{"compound": "C1 Si7", "space_group": "P4̄m2, tetragonal", "system": "-0.8% biaxial strain parallel to (110)", "method": "GFN1-xTB (tight binding)", "density of states within about 0.2 eV of the Fermi level [states/eV per atom]": 0.038, "energy relative to the unstrained cell [meV/atom]": 1.153, "mean in-plane stress, positive in tension [GPa]": -1.238}
{"compound": "Pb2VO4", "space_group": "I4/mmm", "method": "r2SCAN+rVV10", "density of states within about 0.2 eV of the Fermi level [states/eV per atom]": 0.220, "spin polarisation near the Fermi level [%]": 99.61, "largest spin moment on one atom [μB]": 0.911}
{"compound": "TiP-type ZrAs", "space_group": "P6₃/mmc, hexagonal", "method": "HSE06", "density of states within about 0.2 eV of the Fermi level [states/eV per atom]": 0.243}
{"compound": "In4 P1 Sb3", "space_group": "R3m, rhombohedral", "method": "PBEsol", "density of states within about 0.2 eV of the Fermi level [states/eV per atom]": 0.051}
{"compound": "N3 Nb2 Ti2", "space_group": "I4/mmm, tetragonal", "method": "HSE06", "density of states within about 0.2 eV of the Fermi level [states/eV per atom]": 0.369, "shear modulus (Hill average) [GPa]": 165.2, "Young's modulus (Hill average) [GPa]": 415.1, "elastic constant C11 [GPa]": 548.6, "elastic constant C12 [GPa]": 143.0, "elastic constant C13 [GPa]": 151.1}
{"compound": "Au1 Cu1 Pd2 V6", "space_group": "Amm2, orthorhombic", "system": "uniaxially strained by -3% along [001]", "method": "HSE06", "density of states within about 0.2 eV of the Fermi level [states/eV per atom]": 0.542, "energy relative to the unstrained cell [meV/atom]": 3.903, "uniaxial stress, positive in tension [GPa]": -2.966}
{"compound": "Ge1 Ni1", "space_group": "Pmmn, orthorhombic", "method": "r2SCAN", "density of states within about 0.2 eV of the Fermi level [states/eV per atom]": 0.301, "mean Fermi velocity [10⁵ m/s]": 5.014, "Drude plasma energy (mean over directions) [eV]": 4.579, "resistivity times mean free path, ρλ (mean over directions) [10⁻¹⁶ Ω m²]": 14.65}
{"compound": "rock-salt ScN", "method": "LDA", "density of states within about 0.2 eV of the Fermi level [states/eV per atom]": 0.035, "shear modulus (Hill average) [GPa]": 176.5, "Young's modulus (Hill average) [GPa]": 421.3, "elastic constant C11 [GPa]": 466.9, "elastic constant C12 [GPa]": 110.2, "elastic constant C44 [GPa]": 175.3}